Relaxed structures from a DFT study of interstitial Cl at the 90° Shockley partial in Ge (Fd-3m)

They can include metastable forms and reference structures, such as a clean host or a free molecule. Learned potentials proposed many of the starting structures, and made any amorphous part.

The defect in the dipole's cell (ClGe576, charge +1), relaxed in r2SCAN:
577
Lattice="19.6666 -19.7399 -0.006 21.9507 19.7399 -0.0039 0 0 16.0607" pbc="T T T"
Ge 17.186 -13.558 0.048
Ge 24.107 -13.556 0.039
Ge 19.498 -12.736 0.037
Ge 26.374 -12.688 0.027
Ge 12.458 -10.274 0.038
Ge 19.464 -10.275 -0.007
Ge 14.798 -9.445 0
Ge 27.413 9.474 0.003
Ge 22.747 10.287 -0.004
Ge 29.756 10.297 0.036
Ge 15.853 12.677 0.032
Ge 22.716 12.749 0.036
Ge 18.113 13.562 0.035
Ge 25.026 13.574 0.048
Ge 21.938 -16.853 0.098
Ge 17.289 -16.018 0.088
Ge 7.803 -6.939 0.057
Ge 10.135 -6.037 0.051
Ge 10.123 -3.515 0.072
Ge 33.201 -3.031 0.098
Ge 5.28 -2.865 0.114
Ge 36.931 2.877 0.1
Ge 9.038 3.029 0.115
Ge 29.544 3.011 0.073
Ge 32.076 3.545 0.104
Ge 4.54 3.731 0.1
Ge 32.077 6.067 0.058
Ge 34.412 6.962 0.054
Ge 18.02 16.016 0.09
Ge 24.924 16.034 0.091
Ge 20.285 16.865 0.096
Ge 39.625 -0.414 0.177
Ge 2.586 0.426 0.196
Ge 37.265 0.416 0.23
Ge 28.95 0.592 0.166
Ge 4.941 -0.406 0.266
Ge 32.749 -0.651 0.496
Ge 9.486 0.651 0.547
Ge 11.861 0.666 1.491
Ge 30.392 -0.674 1.592
Ge 16.445 -0.416 1.763
Ge 18.804 0.411 1.826
Ge 25.682 0.452 1.829
Ge 29.779 -10.226 1.933
Ge 32.097 -7.096 1.923
Ge 25.228 -6.992 1.941
Ge 20.666 -6.164 1.943
Ge 27.53 -6.194 1.917
Ge 27.581 -3.756 1.889
Ge 20.774 -3.702 1.902
Ge 13.732 -3.627 1.899
Ge 29.889 -3.049 1.874
Ge 16.135 -2.864 1.892
Ge 23.107 -2.858 1.894
Ge 23.345 -0.401 1.854
Ge 19.094 2.862 1.891
Ge 26.03 2.909 1.931
Ge 12.306 3.047 1.863
Ge 14.618 3.75 1.876
Ge 21.423 3.712 1.907
Ge 14.68 6.188 1.917
Ge 21.541 6.173 1.945
Ge 16.982 6.988 1.942
Ge 10.122 7.099 1.935
Ge 12.437 10.229 1.935
Ge 22.957 -12.731 2.04
Ge 15.974 -10.269 2.012
Ge 22.918 -10.276 1.994
Ge 18.304 -9.453 1.996
Ge 11.294 -9.412 2.048
Ge 25.21 -9.436 1.981
Ge 18.336 -6.989 1.953
Ge 11.308 -6.904 2.047
Ge 34.37 -6.259 2.03
Ge 13.667 -6.111 1.96
Ge 28.516 6.241 2.024
Ge 7.851 6.257 2.046
Ge 23.868 7.007 1.961
Ge 17.009 9.43 1.983
Ge 23.909 9.471 2
Ge 30.923 9.45 2.049
Ge 19.296 10.282 1.994
Ge 26.236 10.293 2.017
Ge 19.262 12.737 2.037
Ge 21.553 13.572 2.049
Ge 18.481 -16.847 2.103
Ge 20.772 -16.016 2.096
Ge 13.673 -13.582 2.069
Ge 20.664 -13.56 2.05
Ge 15.999 -12.742 2.05
Ge 6.591 -6.14 2.07
Ge 34.321 -3.827 2.098
Ge 6.512 -3.666 2.107
Ge 36.537 -2.888 2.099
Ge 8.831 -2.765 2.119
Ge 33.384 2.789 2.127
Ge 5.688 2.898 2.118
Ge 35.708 3.682 2.099
Ge 7.91 3.826 2.111
Ge 28.389 3.796 2.059
Ge 30.905 6.945 2.058
Ge 26.216 12.764 2.05
Ge 21.449 16.029 2.095
Ge 23.737 16.862 2.106
Ge 1.472 -0.415 2.195
Ge 40.739 0.43 2.179
Ge 36.166 -0.437 2.266
Ge 6.053 0.447 2.296
Ge 33.784 0.34 2.441
Ge 8.431 -0.324 2.484
Ge 12.927 -0.312 3.574
Ge 29.26 0.336 3.615
Ge 15.325 0.422 3.746
Ge 26.86 -0.411 3.767
Ge 28.632 -9.45 3.944
Ge 28.636 -7.031 3.927
Ge 30.953 -6.336 3.92
Ge 24.117 -6.148 3.943
Ge 30.962 -3.937 3.891
Ge 17.282 -3.7 3.907
Ge 24.216 -3.689 3.905
Ge 19.641 -2.876 3.907
Ge 26.531 -2.859 3.883
Ge 12.562 -2.76 3.898
Ge 19.903 -0.42 3.851
Ge 22.242 0.436 3.864
Ge 29.639 2.793 3.941
Ge 15.667 2.867 3.876
Ge 22.54 2.89 3.921
Ge 17.985 3.689 3.902
Ge 24.89 3.73 3.941
Ge 11.257 3.93 3.895
Ge 18.095 6.145 3.943
Ge 11.263 6.331 3.93
Ge 13.579 7.028 3.928
Ge 13.585 9.446 3.944
Ge 26.373 -12.69 4.043
Ge 19.465 -10.273 4.009
Ge 26.341 -10.257 3.993
Ge 14.798 -9.446 4.015
Ge 21.777 -9.447 3.996
Ge 14.827 -6.962 3.972
Ge 21.807 -6.987 3.955
Ge 17.181 -6.165 3.956
Ge 25.016 6.197 3.973
Ge 20.401 6.994 3.957
Ge 27.354 7.042 4.025
Ge 20.439 9.453 3.996
Ge 27.403 9.509 4.041
Ge 15.876 10.254 3.99
Ge 22.747 10.288 4.012
Ge 15.849 12.687 4.036
Ge 18.113 13.564 4.048
Ge 21.938 -16.853 4.112
Ge 17.295 -16.017 4.104
Ge 17.188 -13.556 4.063
Ge 24.106 -13.558 4.054
Ge 19.5 -12.735 4.052
Ge 12.458 -10.276 4.053
Ge 7.803 -6.933 4.075
Ge 10.135 -6.034 4.068
Ge 10.123 -3.513 4.088
Ge 33.18 -3.027 4.108
Ge 5.283 -2.865 4.128
Ge 36.94 2.879 4.118
Ge 9.038 3.029 4.13
Ge 32.087 3.541 4.094
Ge 4.54 3.73 4.114
Ge 32.078 6.063 4.072
Ge 34.413 6.96 4.068
Ge 29.754 10.305 4.058
Ge 22.719 12.748 4.05
Ge 25.028 13.574 4.064
Ge 18.019 16.017 4.1
Ge 24.928 16.034 4.104
Ge 20.285 16.866 4.11
Ge 39.633 -0.413 4.194
Ge 2.591 0.427 4.207
Ge 4.944 -0.406 4.278
Ge 37.278 0.419 4.25
Ge 32.73 -0.644 4.514
Ge 9.486 0.651 4.563
Ge 30.363 -0.66 5.496
Ge 11.861 0.666 5.507
Ge 16.436 -0.416 5.783
Ge 23.382 -0.403 5.848
Ge 25.737 0.434 5.792
Ge 29.78 -10.23 5.948
Ge 32.1 -7.104 5.934
Ge 27.534 -6.186 5.929
Ge 20.775 -3.702 5.918
Ge 27.597 -3.745 5.89
Ge 13.73 -3.629 5.915
Ge 29.911 -3.042 5.868
Ge 16.133 -2.865 5.909
Ge 23.106 -2.856 5.909
Ge 18.791 0.413 5.851
Ge 19.087 2.864 5.912
Ge 26.064 2.883 5.923
Ge 12.305 3.046 5.878
Ge 14.618 3.748 5.892
Ge 21.414 3.715 5.93
Ge 28.466 3.657 5.948
Ge 14.68 6.186 5.931
Ge 12.439 10.223 5.949
Ge 15.974 -10.269 6.027
Ge 22.92 -10.274 6.009
Ge 18.304 -9.453 6.011
Ge 25.212 -9.434 5.995
Ge 18.336 -6.988 5.968
Ge 25.233 -6.988 5.954
Ge 34.371 -6.26 6.04
Ge 20.667 -6.163 5.958
Ge 13.665 -6.113 5.975
Ge 28.541 6.144 5.992
Ge 21.536 6.176 5.965
Ge 16.982 6.984 5.953
Ge 23.862 7.011 5.983
Ge 10.122 7.096 5.95
Ge 17.011 9.426 5.988
Ge 23.905 9.475 6.019
Ge 19.297 10.28 6.006
Ge 26.228 10.311 6.048
Ge 19.266 12.734 6.046
Ge 18.487 -16.845 6.118
Ge 20.776 -16.014 6.111
Ge 13.675 -13.582 6.083
Ge 20.666 -13.558 6.065
Ge 16 -12.742 6.065
Ge 22.959 -12.73 6.055
Ge 11.292 -9.417 6.062
Ge 11.306 -6.908 6.063
Ge 6.59 -6.137 6.089
Ge 34.319 -3.828 6.095
Ge 6.511 -3.664 6.125
Ge 36.538 -2.891 6.109
Ge 8.83 -2.764 6.135
Ge 33.388 2.781 6.128
Ge 5.686 2.897 6.133
Ge 35.708 3.683 6.111
Ge 7.909 3.824 6.126
Ge 7.85 6.255 6.062
Ge 30.904 6.93 6.067
Ge 30.921 9.44 6.063
Ge 26.211 12.776 6.076
Ge 21.555 13.571 6.062
Ge 21.455 16.027 6.105
Ge 23.741 16.861 6.119
Ge 1.484 -0.415 6.207
Ge 40.758 0.433 6.188
Ge 36.177 -0.439 6.279
Ge 6.05 0.446 6.312
Ge 33.796 0.333 6.442
Ge 8.43 -0.323 6.5
Ge 29.263 0.337 7.516
Ge 12.924 -0.312 7.592
Ge 26.872 -0.412 7.76
Ge 15.32 0.423 7.766
Ge 28.638 -7.031 7.937
Ge 30.956 -6.34 7.927
Ge 30.976 -3.94 7.888
Ge 17.282 -3.7 7.923
Ge 24.226 -3.687 7.916
Ge 19.642 -2.875 7.921
Ge 26.546 -2.86 7.888
Ge 12.56 -2.762 7.914
Ge 19.918 -0.42 7.859
Ge 22.267 0.432 7.861
Ge 29.65 2.776 7.929
Ge 15.664 2.868 7.894
Ge 22.556 2.886 7.926
Ge 17.98 3.694 7.922
Ge 24.913 3.717 7.933
Ge 11.256 3.929 7.911
Ge 11.262 6.33 7.946
Ge 13.579 7.024 7.943
Ge 19.467 -10.272 8.024
Ge 26.342 -10.257 8.007
Ge 14.798 -9.447 8.03
Ge 21.778 -9.445 8.011
Ge 28.633 -9.45 7.957
Ge 14.827 -6.963 7.987
Ge 21.809 -6.985 7.969
Ge 17.181 -6.165 7.971
Ge 24.12 -6.146 7.956
Ge 18.09 6.151 7.961
Ge 25.025 6.183 7.979
Ge 20.398 6.996 7.976
Ge 27.378 6.985 8.002
Ge 13.588 9.44 7.956
Ge 20.436 9.456 8.013
Ge 27.413 9.469 8.039
Ge 15.882 10.239 7.997
Ge 22.744 10.29 8.03
Ge 15.862 12.666 8.032
Ge 21.937 -16.853 8.129
Ge 17.297 -16.014 8.118
Ge 17.191 -13.554 8.078
Ge 24.106 -13.558 8.069
Ge 19.502 -12.733 8.067
Ge 26.373 -12.691 8.058
Ge 12.458 -10.278 8.067
Ge 7.801 -6.939 8.09
Ge 10.134 -6.038 8.083
Ge 10.121 -3.515 8.104
Ge 33.197 -3.04 8.116
Ge 5.28 -2.864 8.146
Ge 36.944 2.88 8.128
Ge 9.037 3.029 8.146
Ge 32.094 3.527 8.099
Ge 4.54 3.73 8.13
Ge 32.081 6.053 8.082
Ge 34.413 6.957 8.081
Ge 29.754 10.297 8.069
Ge 22.715 12.751 8.068
Ge 18.12 13.558 8.058
Ge 25.023 13.58 8.086
Ge 18.032 16.01 8.102
Ge 24.924 16.038 8.125
Ge 20.295 16.864 8.117
Ge 39.656 -0.413 8.197
Ge 2.587 0.426 8.226
Ge 37.315 0.423 8.243
Ge 4.942 -0.405 8.297
Ge 32.747 -0.656 8.5
Ge 9.483 0.651 8.579
Ge 30.354 -0.675 9.382
Ge 11.858 0.666 9.523
Ge 16.444 -0.416 9.797
Ge 25.747 0.435 9.791
Ge 32.107 -7.113 9.937
Ge 27.537 -6.188 9.94
Ge 20.778 -3.701 9.931
Ge 27.609 -3.748 9.897
Ge 13.73 -3.629 9.93
Ge 29.929 -3.05 9.869
Ge 16.133 -2.865 9.924
Ge 23.111 -2.856 9.918
Ge 23.391 -0.403 9.857
Ge 18.804 0.412 9.862
Ge 19.095 2.863 9.923
Ge 26.069 2.882 9.929
Ge 12.303 3.046 9.895
Ge 28.471 3.646 9.945
Ge 21.426 3.711 9.937
Ge 14.616 3.751 9.909
Ge 14.678 6.189 9.949
Ge 15.975 -10.269 10.042
Ge 22.921 -10.275 10.024
Ge 29.779 -10.23 9.963
Ge 18.305 -9.453 10.026
Ge 25.212 -9.434 10.01
Ge 18.338 -6.988 9.983
Ge 25.234 -6.988 9.967
Ge 34.389 -6.3 10.036
Ge 20.668 -6.163 9.972
Ge 13.665 -6.114 9.99
Ge 28.544 6.132 10
Ge 21.541 6.173 9.977
Ge 16.979 6.991 9.973
Ge 23.869 7.004 9.99
Ge 10.121 7.096 9.966
Ge 17.006 9.434 10.01
Ge 23.908 9.468 10.031
Ge 12.44 10.216 9.961
Ge 19.294 10.282 10.025
Ge 26.237 10.287 10.049
Ge 18.48 -16.846 10.136
Ge 20.772 -16.016 10.129
Ge 13.677 -13.582 10.096
Ge 20.665 -13.56 10.081
Ge 16.001 -12.741 10.08
Ge 22.958 -12.73 10.071
Ge 11.291 -9.42 10.076
Ge 11.306 -6.91 10.077
Ge 6.589 -6.141 10.102
Ge 34.365 -3.883 10.07
Ge 6.51 -3.666 10.14
Ge 36.56 -2.902 10.11
Ge 33.397 2.778 10.139
Ge 5.687 2.897 10.149
Ge 35.713 3.683 10.125
Ge 7.908 3.825 10.142
Ge 7.85 6.255 10.077
Ge 30.906 6.924 10.076
Ge 30.922 9.435 10.076
Ge 19.262 12.736 10.065
Ge 26.215 12.76 10.084
Ge 21.551 13.573 10.081
Ge 21.447 16.029 10.124
Ge 23.735 16.865 10.139
Ge 8.828 -2.766 10.151
Ge 1.475 -0.413 10.229
Ge 40.745 0.431 10.211
Ge 36.226 -0.444 10.257
Ge 6.049 0.446 10.329
Ge 33.875 0.333 10.378
Ge 8.428 -0.324 10.516
Ge 29.245 0.348 11.381
Ge 12.926 -0.312 11.605
Ge 26.877 -0.424 11.759
Ge 15.324 0.423 11.778
Ge 30.959 -6.364 11.934
Ge 31.012 -3.966 11.89
Ge 17.284 -3.7 11.937
Ge 24.222 -3.69 11.928
Ge 19.645 -2.875 11.934
Ge 26.542 -2.865 11.889
Ge 12.56 -2.762 11.929
Ge 19.925 -0.421 11.874
Ge 22.277 0.43 11.874
Ge 29.654 2.771 11.941
Ge 15.667 2.868 11.907
Ge 22.56 2.885 11.94
Ge 17.985 3.693 11.933
Ge 24.917 3.716 11.942
Ge 11.255 3.93 11.927
Ge 19.466 -10.274 12.039
Ge 26.342 -10.256 12.022
Ge 14.797 -9.448 12.045
Ge 21.778 -9.447 12.026
Ge 28.632 -9.448 11.974
Ge 14.827 -6.963 12.002
Ge 21.809 -6.987 11.984
Ge 28.634 -7.029 11.953
Ge 17.181 -6.165 11.985
Ge 24.121 -6.149 11.97
Ge 18.093 6.151 11.975
Ge 25.027 6.182 11.992
Ge 11.262 6.331 11.962
Ge 13.578 7.029 11.961
Ge 20.401 6.995 11.988
Ge 27.381 6.979 12.013
Ge 13.584 9.447 11.977
Ge 20.437 9.455 12.028
Ge 15.876 10.251 12.023
Ge 22.746 10.287 12.042
Ge 21.937 -16.852 12.144
Ge 17.288 -16.019 12.137
Ge 17.186 -13.558 12.094
Ge 24.106 -13.557 12.085
Ge 19.499 -12.736 12.083
Ge 26.373 -12.689 12.073
Ge 12.458 -10.28 12.082
Ge 7.802 -6.941 12.104
Ge 10.133 -6.039 12.097
Ge 10.121 -3.516 12.118
Ge 33.278 -3.139 12.098
Ge 32.095 3.524 12.111
Ge 4.54 3.731 12.146
Ge 32.081 6.051 12.092
Ge 34.413 6.955 12.096
Ge 27.415 9.464 12.052
Ge 29.755 10.294 12.082
Ge 15.851 12.683 12.068
Ge 22.716 12.748 12.082
Ge 18.115 13.56 12.079
Ge 25.026 13.573 12.095
Ge 18.021 16.011 12.127
Ge 24.924 16.034 12.137
Ge 20.285 16.865 12.14
Ge 5.279 -2.865 12.16
Ge 39.635 -0.414 12.225
Ge 2.586 0.427 12.244
Ge 36.93 2.875 12.15
Ge 9.037 3.029 12.161
Ge 4.94 -0.406 12.313
Ge 37.28 0.413 12.273
Ge 32.964 -0.748 12.394
Ge 9.485 0.651 12.594
Ge 30.576 -0.957 12.89
Ge 11.86 0.666 13.537
Ge 16.444 -0.416 13.81
Ge 25.764 0.45 13.793
Ge 20.778 -3.702 13.946
Ge 27.607 -3.722 13.905
Ge 13.731 -3.629 13.944
Ge 29.952 -3.091 13.905
Ge 16.134 -2.865 13.938
Ge 23.114 -2.859 13.933
Ge 23.403 -0.406 13.872
Ge 18.804 0.412 13.873
Ge 19.096 2.864 13.937
Ge 12.305 3.047 13.909
Ge 14.618 3.75 13.923
Ge 22.923 -10.271 14.039
Ge 29.778 -10.229 13.979
Ge 18.303 -9.455 14.041
Ge 25.215 -9.428 14.026
Ge 32.097 -7.099 13.969
Ge 18.337 -6.989 13.998
Ge 25.238 -6.98 13.984
Ge 20.668 -6.164 13.987
Ge 27.542 -6.171 13.959
Ge 13.666 -6.114 14.005
Ge 26.062 2.896 13.953
Ge 28.462 3.644 13.976
Ge 21.427 3.712 13.95
Ge 28.546 6.132 14.018
Ge 14.68 6.189 13.963
Ge 21.542 6.173 13.991
Ge 16.981 6.99 13.987
Ge 23.87 7.004 14.004
Ge 10.121 7.097 13.981
Ge 17.007 9.433 14.027
Ge 23.909 9.469 14.044
Ge 12.436 10.227 13.983
Ge 19.295 10.282 14.04
Ge 20.773 -16.015 14.143
Ge 13.667 -13.588 14.115
Ge 20.666 -13.558 14.096
Ge 15.995 -12.746 14.096
Ge 22.959 -12.728 14.086
Ge 15.972 -10.272 14.057
Ge 11.291 -9.419 14.091
Ge 11.306 -6.909 14.092
Ge 34.376 -6.281 14.085
Ge 6.59 -6.141 14.116
Ge 34.34 -3.857 14.148
Ge 36.546 -2.898 14.143
Ge 35.688 3.673 14.147
Ge 7.85 6.256 14.092
Ge 30.908 6.923 14.091
Ge 30.922 9.435 14.09
Ge 26.236 10.291 14.06
Ge 19.261 12.737 14.083
Ge 26.215 12.762 14.096
Ge 21.552 13.572 14.095
Ge 21.446 16.028 14.141
Ge 18.482 -16.846 14.151
Ge 6.51 -3.666 14.154
Ge 8.829 -2.766 14.165
Ge 1.473 -0.415 14.243
Ge 40.742 0.43 14.228
Ge 33.359 2.766 14.165
Ge 5.687 2.897 14.164
Ge 7.909 3.825 14.157
Ge 23.735 16.861 14.152
Ge 36.167 -0.449 14.299
Ge 6.05 0.446 14.344
Ge 33.779 0.302 14.45
Cl 30.513 0.722 14.443
Ge 8.43 -0.324 14.531
Ge 12.927 -0.312 15.619
Ge 26.731 -0.423 15.845
Ge 15.325 0.423 15.792
Ge 24.217 -3.693 15.947
Ge 19.645 -2.875 15.949
Ge 26.543 -2.883 15.928
Ge 12.562 -2.761 15.943
Ge 19.924 -0.421 15.884
Ge 22.276 0.431 15.887
Ge 15.668 2.868 15.921
Ge 17.985 3.693 15.947
Ge 11.257 3.93 15.941
Ge 26.342 -10.254 16.038
Ge 21.776 -9.448 16.042
Ge 28.633 -9.444 15.988
Ge 14.828 -6.961 16.017
Ge 21.806 -6.988 16
Ge 28.635 -7.023 15.971
Ge 30.952 -6.329 15.964
Ge 17.182 -6.165 16
Ge 24.117 -6.151 15.989
Ge 30.982 -3.922 15.967
Ge 17.284 -3.699 15.951
Ge 22.555 2.886 15.956
Ge 24.909 3.723 15.967
Ge 18.093 6.15 15.99
Ge 25.025 6.188 16.01
Ge 11.263 6.331 15.976
Ge 13.578 7.029 15.975
Ge 20.402 6.995 16.003
Ge 27.377 6.992 16.03
Ge 13.585 9.447 15.992
Ge 20.438 9.455 16.042
Ge 15.878 10.247 16.042
